Simulation summary

A neutral Ir vacancy in Y2IrNi3 in R-3m (24-atom cell, from the pure elements) was studied in HSE06 (remark: doubtful: it includes the strain energy of another functional's geometry), where its ΔE$_{f}$ equals 3.17 eV. A neutral Al-on-P antisite (next to 4 Al) in In2Al3P2As3 in Imm2 (30-atom cell, from the pure elements) was studied in HSE06 (remark: doubtful: it includes the strain energy of another functional's geometry), where its ΔE$_{f}$ equals 4.10 eV. Within LDA, a neutral Ga vacancy (site 1 of 3) in GaAlAs2 in P3m1 (48-atom cell, from the pure elements) (remark: doubtful: it includes the strain energy of another functional's geometry) is found to have a ΔE$_{f}$ of 3.49 eV. Within r2SCAN, a neutral Co-on-Gd antisite defect in GdCo$_{2}$Si$_{2}$ in I4/mmm, no. 139 (40-atom cell, from the pure elements) is found to have a ΔE$_{f}$ of 4.19 eV.